Simulation summary

r2SCAN+rVV10 run on intermetallic LaPtPdIn (P-6m2, no. 187), Au_Pt, 1 of 8 replaced finished: average DOS within approximately ±0.4 eV of the Fermi level = 0.478 states/eV per atom
GGA-PBEsol run on copper manganese telluride (Cu4MnTe4) (I-42m, no. 121), Fe_Mn, 1 of 4 replaced finished: average DOS within approximately ±0.4 eV of the Fermi level = 0.416 states/eV per atom, spin polarization near E_F = 38.15 %, net spin magnetisation per cell = 13.09 μ_B, maximum local spin moment = 3.551 μ_B
HSE run on tantalum diboride (TaB2) (P-3m1, no. 164), Y_Ta, 1 of 18 replaced (remark: doubtful: it includes the strain energy of another functional's geometry) finished: substitution energy E_sub = -0.23 eV
r²SCAN run on Ta2BSe2, S substituting for Se in a sheet, 1 in 14 finished: lattice parameter a = 3.378 Å, separation of the outermost nuclei along the surface normal = 5.909 Å, average distance from the impurity site to the 3 nearest atoms = 2.475 Å, relative variation of the area per atom = -0.280 %
r²SCAN run on thulium orthovanadate (TmVO4) (I4_1/amd, no. 141), (100) face, d_slab = 3.5 Å (remark: doubtful: it includes the strain energy of another functional's geometry) finished: surface energy per unit area = 0.72 J m⁻²
r²SCAN run on strontium cadmium arsenide (Sr2CdAs2) (Cmc2_1, no. 36), Sn_As (6-fold site), 1 of 12 replaced finished: net spin magnetisation per cell = 1 μ_B, maximum local spin moment = 0.274 μ_B
WC run on Cu2TeSe3 (Cc, no. 9), (010) face, d_slab = 5.7 Å finished: electron affinity = 4.73 eV
r²SCAN run on B3 beryllium selenide, Ru_Be, 1 of 27 replaced finished: lattice parameter a = 5.184 Å, average distance from the impurity site to the 4 nearest atoms = 2.417 Å, volumetric strain based on volume per atom = 1.268 %